Computed values

ULiRb₂H₆ (Fm-3m, No. 225) by r2SCAN -> net spin moment 0.0 μB per atom
FeKO₂ (Pnma, No. 62) by r2SCAN+U -> net spin moment 0.0 μB per atom
NaCo2In9 (P6/mmm) by r2SCAN (remark: the magnetic order is undecided) -> net spin moment 0.0 μB per atom
YIr (P63/mmc) by r2SCAN -> net spin moment 0.0 μB per atom
Ti3V3Si2B (P-62m) by r2SCAN -> net spin moment 0.0 μB per atom
Rb2Mo8O25 (C2/m) by r2SCAN+rVV10 -> net spin moment 0.0 μB per atom
W₂Ta₃Ge₃C (P6₃/mcm, No. 193) by r2SCAN -> net spin moment 0.0 μB per atom
RuCo₂TcP₂ (Pmn2₁, No. 31) by r2SCAN -> net spin moment 0.5 μB per atom
W₂LaNaO₈ (I4/m, No. 87) by r2SCAN -> net spin moment 0.0 μB per atom
Fe₂MnP₂ (I4/mmm, No. 139) by r2SCAN -> net spin moment 0.7 μB per atom
Ag₂CsF₅ (C2/c, No. 15) by r2SCAN+rVV10 -> net spin moment 0.0 μB per atom
CaSiO₃ (Imma, No. 74) by r2SCAN -> net spin moment 0.0 μB per atom
antiperovskite SnSm₃N by r2SCAN (remark: 4f moments left out) -> net spin moment 0.0 μB per atom
La3ZrAs5 (P63/mcm) by r2SCAN -> net spin moment 0.0 μB per atom
Bi₃Cd₂Na₃ (Cmcm, No. 63) by r2SCAN+rVV10 -> net spin moment 0.0 μB per atom
SnTi₃ (Pm-3n, No. 223) by r2SCAN -> net spin moment 0.9 μB per atom
TaCr₂O₆ (P4₂/mnm, No. 136) by r2SCAN+U -> net spin moment 0.6 μB per atom
ZnCu₂GeS₄ (P-42c, No. 112) by r2SCAN -> net spin moment 0.0 μB per atom
Sn₂IrLi₂ (I4₁/amd, No. 141) by r2SCAN -> net spin moment 0.0 μB per atom
BeMgLa₂S₅ (Cmc2₁, No. 36) by PBE -> net spin moment 0.0 μB per atom
NbBr4 (Cmce) by r2SCAN+rVV10 -> net spin moment 0.0 μB per atom
AgIrMg₂ (Fm-3m, No. 225) by r2SCAN -> net spin moment 0.0 μB per atom
Ti2AgHg (P4/mmm) by optB86b-vdW (remark: the magnetic order is undecided) -> net spin moment 0.0 μB per atom
AgFe2OF5 (Pmma) by r2SCAN+U -> net spin moment 0.0 μB per atom